We ran a dielectric-dependent hybrid+SOC on the Sr<sub>0.5</sub>Pb<sub>0.5</sub>Zr<sub>0.5</sub>Hf<sub>0.5</sub>O<sub>3</sub>/CaSn<sub>0.25</sub>Zr<sub>0.75</sub>O<sub>3</sub> interface on a (001) Sr<sub>0.5</sub>Pb<sub>0.5</sub>Zr<sub>0.5</sub>Hf<sub>0.5</sub>O<sub>3</sub> substrate (remark: this method failed a lab check: barrier for electrons) and found that its electron barrier from the first layer into the second is 0.558 eV.
When P-6m2 WC(10-10) on Pm-3m LaPd3(110) is calculated with r2SCAN+rVV10, the work of separation is 3.67 J/m², the shortest distance across is 1.97 Å and the contact potential is 1.26 eV.
When I41/amd BaCu2O2(001) on Pnma PrScO3(101) is calculated with r2SCAN+rVV10 with HSE06 band edges (remark: 4f levels left out), the valence offset (film less substrate) is 1.68 eV and the conduction offset (film less substrate) is -1.81 eV.
We ran r2SCAN+rVV10 with HSE06 band edges on Pbam Y4C5(010) on P21/m ZrSe3(001) (remark: this method failed a lab check: a barrier's change between two metals on one substrate) and found that its electron barrier is 0.07 eV and its hole barrier is 0.88 eV.
When AlInP<sub>2</sub>(112) [zincblende (110)]/PbBr<sub>2</sub>(100) is calculated with r2SCAN+rVV10 with HSE06 band edges, the valence offset (film less substrate) is 1.49 eV.
We ran r2SCAN+rVV10 on Fm-3m TiN(100) on Immm Ti3B4(001) and found that its work of separation is 1.87 J/m², its shortest distance across is 2.21 Å and its contact potential is -0.98 eV.
We ran r2SCAN+rVV10 on a film of Pt(001) on quartz-structured GeO<sub>2</sub>(0001) (remark: this method failed a lab check: a work of adhesion's change between two substrates) and found that its work of separation is 0.47 J/m², its work of adhesion (at most twice the metal's surface energy) is 0.47 J/m² and its contact angle is 144 degrees.
When CsH(110) on top of Li<sub>2</sub>ZrF<sub>6</sub>(10-10) is calculated with r2SCAN+rVV10, the work of separation is 0.38 J/m², the shortest distance across is 1.86 Å and the interface dipole is -0.86 eV.
When TiAlN<sub>2</sub>(001) [rock salt (100)] on top of CaCd<sub>2</sub>P<sub>2</sub>(10-11) is calculated with r2SCAN+rVV10, the shortest distance across is 2.55 Å and the interface dipole is -1.22 eV.
We ran DFT (r2SCAN) on Mo3P on AlN(10-10) and found that its interface energy is 2.09 J/m².
When a Ni<sub>2</sub>Si contact to InAlP<sub>2</sub>(001) is calculated with r2SCAN with HSE06 band edges (remark: this method failed a lab check: a barrier's change between two contacts on one III–V crystal; this method failed a lab check: a barrier's change between two nitrides or other such compounds on Si or Ge), the electron barrier is 1.19 eV and the hole barrier is 1.04 eV.
When NiB(111) on top of W<sub>2</sub>C(111) is calculated with r2SCAN+rVV10, the work of separation is 4.11 J/m², the shortest distance across is 1.86 Å and the contact potential is 0.92 eV.